DFT results

scalar-relativistic LDA run on isolated neutral Ne–Ru atom pair, lowest-lying state found, central collision (b = 0), energy in the centre-of-mass frame (remark: not checked against measurements) finished: minimum internuclear distance at a collision energy of 1 eV = 1.957 angstrom, minimum internuclear distance at a collision energy of 3 eV = 1.678 angstrom, minimum internuclear distance at a collision energy of 10 eV = 1.415 angstrom, minimum internuclear distance at a collision energy of 30 eV = 1.175 angstrom, minimum internuclear distance at a collision energy of 100 eV = 0.908 angstrom, minimum internuclear distance at a collision energy of 300 eV = 0.680 angstrom
scalar-relativistic PBE0 run on an isolated pair of neutral Ni and Os atoms, lowest electronic state found, head-on collision, by centre-of-mass energy (remark: not checked against measurements) finished: minimum internuclear distance at a collision energy of 300 eV = 0.857 angstrom, minimum internuclear distance at a collision energy of 1000 eV = 0.649 angstrom, minimum internuclear distance at a collision energy of 3000 eV = 0.4753 angstrom